Calculated properties

formula & space group & system & functional & remark & result \\
\hline
amorphous InGaZnO4 with a surface OH density of 6.9 nm⁻² & - & surface Ga atom (bonded to 4 O; 4.7 Å below the adsorbate-free surface's top heavy atom) beside the adsorbed product of the step O-Sn(OMe)3* + H2O → O-Sn(OH)(OMe)2* + MeOH (earlier: Sn(OMe)4 monomer binds at O-H and loses OMe as MeOH), surface coverage 0.86 nm⁻² & HSE06 ΔSCF on r2SCAN+rVV10 geometries & its lab check passed, but had no case like this; one small patch, and a learned potential made the glass; the surface is metastable, as it has a lower form; the product may have lower forms & Ga 2p3/2 CLS relative to the substrate component -0.03 eV \\
amorphous InGaZnO_x (In/Ga/Zn molar ratio 3/2/1) & - & O atom (bonded to 1 In, 1 Ga and 2 Zn; 3.32 Å from the defect) at an O vacancy holding two H (charge +2; as one H on metal and a hydroxyl; the missing O was bonded to 2 In, 1 Ga and 1 Zn; nearest metals Zn at 1.8 Å, Ga at 1.9 Å, In at 2.8 Å, In at 2.8 Å and In at 3.2 Å) & LAK on r2SCAN geometries & such values missed their lab check; a learned potential made the glass; the sign means little, as η is near 1 & ¹⁷O quadrupolar coupling constant C_Q 1.95 MHz \\
SiHCl3 adsorbate on hexagonal La2O3(0001) bearing 10.0 OH per nm² from hydroxylation & - & molecular adsorption, coverage 0.83 nm⁻² & HSE06-D3//r2SCAN+rVV10 & not checked against measurements; one of several forms of this termination; the surface is metastable, as it has a lower form; at best metastable, as a reacted form is lower in r2SCAN+rVV10 & electronic adsorption energy ΔE_ads, exothermic negative -2.52 eV \\
(001)-oriented polar orthorhombic HfO2 film (space group Pca2_1) between two short-circuited NiSi2(110) electrodes & - & 8 cation planes thick, fluorite-type NiSi2 strained to fit the film, abrupt single-domain model, polarization counted from cubic fluorite, polarized from bottom to top, with one O moved from the film's outermost layer into the electrode at the top interface, one per 79 Å², neutral cell, planes counted from the interface that the polarization points away from & r2SCAN+rVV10 & not checked against measurements & band shift due to the defect at cation plane 1, relative to EF -0.03 eV; band shift due to the defect at cation plane 2, relative to EF -0.05 eV; band shift due to the defect at cation plane 3, relative to EF -0.07 eV; band shift due to the defect at cation plane 4, relative to EF -0.08 eV; band shift due to the defect at cation plane 5, relative to EF -0.07 eV; band shift due to the defect at cation plane 6, relative to EF -0.04 eV \\
clean Pd(111) & - & In atom (in CH3In; bonded to C, and to 3 Pd of the surface) of reacted InMe3 (split into CH3In (on Pd) and 2 × CH3 (on Pd)), surface coverage 0.95 nm⁻² & RPBE ΔSCF on r2SCAN+rVV10 geometries & not checked against measurements; other products may be lower & work-function-corrected In 3d5/2 core-level shift relative to In bonded to 3 C in gaseous InMe3 (adsorbate-free surface Φ added) -1.47 eV \\
layered h-Al0.75Sc0.25N (constrained flat) doped with 4.17 cat.% Si and with C on 4.17% of the anion sites & - & 0 GPa, Al34Sc12Si2C2N46 quasirandom supercell, single configuration & HSE06 on r2SCAN+rVV10 geometries & not checked against measurements & ΔE relative to wurtzite 139.3 meV per formula unit \\
sapphire (alumina) & - & (Cl_O + Si_Al) complex, defect charge +1, electron spin 1/2, point symmetry ~C1 & r2SCAN on HSE06 geometries & this charge is never the stable one & summed spin population Σρ(Al) 0.04 electrons; summed spin population Σρ(Cl) 0.10 electrons; summed spin population Σρ(O) 0.33 electrons; summed spin population Σρ(Si) 0.52 electrons \\
Cu & Fm-3m & interstitial Cu at the 1/2⟨110⟩ 60° dislocation, Burgers vector 1/2⟨110⟩, line along ⟨110⟩, glide plane (111), one defect per 7.6 Å of line & RPBE on PBEsol geometries & the same calculation in r2SCAN missed its lab check; may not be converged with the cell's size & segregation energy to the dislocation, sign chosen so that positive means attraction 1.67 eV \\
HfNBr3 adsorbate on the Hf/N-terminated HfN(100) facet & - & - & rev-vdW-DF2 & - & minimum adsorbate–surface Hf–N distance 2.15 Å; shortest adsorbate-surface Hf-Hf bond length 3.00 Å; minimum adsorbate–surface Br–Hf distance 2.75 Å; minimum adsorbate–surface N–Hf distance 1.97 Å; r_max(Hf–Br), adsorbate-internal bonds 2.88 Å; d(Hf–N) in the adsorbate 1.89 Å \\
trigonal intermetallic Ni2Al3 & P-3m1 & isolated 0.4 nm thick (11-20) slab, 2-layer slab & RPBE on rescaled r2SCAN geometries & this method missed its lab check on elements' work functions & Φ 4.48 eV \\
the reaction NH3* → NH2* + H* on Al/Co-terminated CoAl(110) precovered with 3.3 I per nm² & - & 0.91 nm² cell & rev-vdW-DF2 & not checked against measurements & ΔrE for separately adsorbed species -0.52 eV \\
galena (PbS) & Fm-3m & Se on S's site, with the pure elements as reservoirs & r2SCAN+rVV10 with HSE06 band edges & not checked against measurements & defect formation energy at mid-gap 0.05 eV; favored charge state for the Fermi level at the gap center 0.00 e \\
silylated α-cristobalite SiO2(101) (OSiMe3 coverage 2.4 nm⁻², OH coverage 2.4 nm⁻²) & - & gain peak (mostly the umbrella of CH3 bonded to Si) in the infrared difference spectrum (after less before, reacting groups only, field normal to the surface, 20 cm-1 line width) of the step O-H* + HfCl4 → O-HfCl3* + HCl, A_cell = 1.6 nm² & r2SCAN+rVV10 & such values missed their lab check in r2SCAN+rVV10; one of several forms of this termination; the product may have lower forms & harmonic wavenumber 1266 cm^-1 \\
rutile SnO2 & P42/mnm & Al on Sn's site next to In on Sn's site, charge -1, spin 1/2, about Cs symmetry, nucleus: Sn with 6 O at 2.02 to 2.11 Å, 3.72 Å from the atom with the most spin & DD-PBE0 on HSE06 geometries & the isotropic part lacks core polarization & a_iso(¹¹⁹Sn) 16.0 MHz; anisotropic part (A∥ − a)/2 of the ¹¹⁹Sn hyperfine interaction -0.41 MHz \\
unsupported 6-cation-layer Hf0.5Zr0.5O2 (001) slab cleaved from the monoclinic P21/c phase & - & planes alternating Hf and Zr, 2×1 in-plane supercell, unpassivated, 2 Sm substituting Hf plus 1 O vacancy per 53 Å² surface cell, dopants mid-film & r2SCAN on r2SCAN+rVV10 geometries & not checked against measurements; includes a rearrangement of a face; its sign can depend on which middle layer the dopants took & change with doping in E_vac(high) − E_vac(low), with high and low denoting the faces as ranked before doping -0.58 eV \\
clean Al(111) & - & band of the symmetric Al-O stretch of O bonded to three Al (mixed with the motion of the slab's own bonds; one mode per cell) at the reacting site after the step MoO2Cl2 → MoOCl2* + O*, A_cell = 1.1 nm² & r2SCAN+rVV10 & not checked against measurements; the product may have lower forms & infrared band strength per cell for out-of-plane polarisation 1.8 km/mol \\
bare Rh(111) & - & band of the antisymmetric Rh-O stretch of O bonded to three Rh (4 modes per cell) at the reacting site after the step O2 → O* + O* (O2 dissociates at its O-O bond), 1.0 nm² cell & r2SCAN+rVV10 & the product may have lower forms & mean length of the bonds involved in the stretch 1.981 Å; Cartesian spring constant between the bonded atoms along the internuclear axis 8.8 eV/Å² \\
ZrN & Fm-3m & Br trapped at a vacancy of N, Br next to 6 Zr and 12 N & r2SCAN & - & shortest Br-Zr interatomic distance 2.57 Å; shortest Br-N interatomic distance 3.25 Å; Br offset from the closest perfect-lattice N position (a vacancy) 0.00 Å \\
cubic BN (F-43m) with C on 3.12% of the B sites (2.7×10²¹ cm⁻³) & - & periodic array of neutral dopants, at the undoped r2SCAN lattice, site symmetry 3m, no spin-orbit coupling & HSE06 on r2SCAN geometries & not checked against measurements; the valence band edge is ill-defined & theoretical mean energy of the majority-spin C p level in the gap above the valence band edge 3.56 eV; theoretical bottom of the majority-spin carbon p level in the gap above the valence band edge 3.48 eV; theoretical upper edge of the majority-spin carbon p level in the band gap above the valence-band maximum 3.67 eV; in-gap C p-level filling (majority spin) 100 %; C weight of the majority-spin C p gap level 46 % \\
bare, unpassivated (101) surface of the anatase polymorph of TiO2 & - & surface Ti atom (bonded to 3 O, and to N of the adsorbate; 0.9 Å above the adsorbate-free surface's top heavy atom) beside the adsorbed product of the step Hf(NMe2)3* → Hf(NMe2)2* + NMe2* (earlier: Hf(NMe2)4 dissociates at its bond to NMe2), surface coverage 0.86 nm⁻² & HSE06 ΔSCF on r2SCAN+rVV10 geometries & its lab check passed, but had no case like this; the product may have lower forms; less sure, as electrons probably drifted into a level that the hole pulls down; less sure for a transition metal in a compound & Ti 2p3/2 CLS relative to the substrate component -1.32 eV \\
bare CoSi2(111) slab whose topmost trilayer is Si–Co–Si & - & Cl atom (bonded to Si of the surface) of reacted MoOCl4 (split into Cl2MoO (on Co and Si), Cl (on Si) and Cl (on Co and Si)), surface coverage 0.91 nm⁻² & PBEsol ΔSCF on r2SCAN+rVV10 geometries & not checked against measurements; other products may be lower & Cl 2p3/2 binding energy shift relative to Cl bonded to Mo in gas-phase MoOCl4 (work function of the adsorbate-free surface added) -2.20 eV \\
amorphous InGaZnO_x (In/Ga/Zn molar ratio 2/1/3) & - & Ga atom (bonded to 4 O; 3.68 Å from the defect) at an O vacancy (charge +2; the missing O was bonded to 1 In, 1 Ga and 2 Zn; nearest metals Zn at 2.2 Å, Ga at 2.3 Å, Zn at 2.4 Å, In at 2.6 Å and Zn at 3.4 Å) & LAK on r2SCAN geometries & such values missed their lab check; a learned potential made the glass & ⁷¹Ga quadrupolar coupling constant C_Q 19.6 MHz \\
gaseous CrOF2 & - & name: difluorooxochromium & binary-encounter-Bethe (BEB) theory on G0W0 levels//ωB97X-D3(BJ) & not checked against measurements & ⟨σ_ion v⟩ for Maxwellian electrons at kT_e = 2 eV 3.4e-17 m³/s; ⟨σ_ion v⟩ for Maxwellian electrons at kT_e = 3 eV 4.7e-16 m³/s; ⟨σ_ion v⟩ for Maxwellian electrons at kT_e = 5 eV 4.7e-15 m³/s; ⟨σ_ion v⟩ for Maxwellian electrons at kT_e = 10 eV 3.3e-14 m³/s \\
silicon (Si) & Fd-3m & ordered N-for-Si substitution (1 per 16 Si sites), R3m Si15N cell, zero net charge, [111] tensile loading, transverse and shear stresses relaxed & r2SCAN & run without spin, though a magnetic state lies lower at the highest stress; the cell distorts with no load, and only one orientation of that was followed & volume change at 15% tensile strain 11.7 %; volume change at 17.5% tensile strain 13.8 %; volume change at 20% tensile strain 15.8 % \\
Ga-site vacancy close to the HfO2/GaAs(110) interface & - & 7.1 Å deep in GaAs at the lower interface 2, GaAs(110)/HfO2, 4 As neighbours & TASK & one site in one model; the same calculation in HSE06 missed its lab check & Hubbard U of the defect level, U_eff, with q = -2 as the middle charge state 0.31 eV \\
Al_Hf near the a-HfO2/a-Al2O3 interface & - & at a depth of 1.1 Å in amorphous HfO2 from interface 2, 6-fold coordinated by O & r2SCAN & one site in one model; a metastable level in HSE06; the glass itself may hold the carrier; includes a wider rearrangement of the stack; involves a charge at which the stack's own anions bond to each other; not converged with the cell's size; the same calculation in HSE06 missed its lab check & trap energy ET − EV for the +1/0 transition, with respect to the a-HfO2 valence band 0.16 eV \\
gallium zinc oxide (amorphous, 1 Ga per 1 Zn) & - & O atom (bonded to 3 Ga; 3.66 Å from the defect) at an O vacancy (charge 0; the missing O was bonded to 3 Ga; nearest metals Ga at 1.5 Å, Ga at 1.9 Å, Ga at 2.1 Å, Zn at 3.2 Å and Zn at 3.6 Å) & r2SCAN & such values missed their lab check; a learned potential made the glass; includes a lasting rearrangement of the glass & ¹⁷O quadrupolar coupling constant C_Q 5.68 MHz; quadrupolar asymmetry 0.55 \\
trigonal intermetallic Pt2Al3 & P-3m1 & N at a vacancy of Pt near Pt on Al's site, one Al(2d) atom replaced & RPBE & not checked against measurements; a lower pair with a displaced host atom isn't counted & relative formation energy of N (most stable site = 0) under extreme Pt-rich conditions, at which a native defect forms at no energy cost 0.18 eV; relative formation energy of N (most stable site = 0) under extreme Al-rich conditions, at which a native defect forms at no energy cost 3.54 eV; formation energy relative to the most stable N site, at the midpoint of the chemical potential range 1.59 eV \\
indium gallium oxide (amorphous, 3 In per 1 Ga) & - & In atom (with a share of the trapped electrons; neighbours O at 2.06, 2.13, 2.23 and 2.27 Å; nearest metal In at 2.71 Å; 2.03 Å from the defect) at an O vacancy with one H 3.7 Å away (charge -1; as H on metal; the missing O was bonded to 2 In and 1 Ga; the metals nearest to the vacant site are In at 2.0 Å, In at 2.0 Å, In at 3.4 Å, In at 3.4 Å and In at 3.5 Å) & r2SCAN & such values missed their lab check, which had only other elements; a learned potential made the glass; metals trap two of the electrons, and in HSE06 such forms are almost never as stable as charge +1 & ¹¹⁵In NMR quadrupolar coupling parameter C_Q 324 MHz; quadrupolar asymmetry 0.83 \\
Ge(100)-(2×1), with one H on each dimer atom, after adsorbing 1.6 O per nm² & - & 1.28 nm² cell & rev-vdW-DF2//r2SCAN+rVV10 & a rebuilt layer, which a real surface needn't reach; r2SCAN+rVV10 missed its lab check on level shifts & vacuum level shift relative to the unmodified surface, referenced to the electrostatic potential deep in the slab 0.06 eV \\
Mg on W's site in amorphous W50Si20N30 & - & mean over sites & PBEsol on r2SCAN geometries & not checked against measurements; a learned potential made the glass; other atoms move most in some hops; some hops end in hardly any well; sites were chosen for an easy hop of the host's atom & activation barrier for a jump into an adjacent vacant W site 0.34 eV \\
N on O's site near the interface of amorphous Al2O3 on amorphous In3GaZn2O8 & - & 0.1 Å into the amorphous In3GaZn2O8 from interface 1, at a site bonded to 1 Al + 1 Ga + 1 In & HISS & one site in one model; not converged with the cell's size; the same calculation in HSE06 missed its lab check & Hubbard U of the defect level, U_eff, with q = 0 as the middle charge state 0.41 eV \\